First-principles data

r²SCAN gives Y6NiPt3Ag6 in P-6 a formation energy of -0.69 eV atom⁻¹. vdW-DF gives CuAgN2C2O2 in P-1, No. 2 an average volume per atom of 16.2 Å³/atom.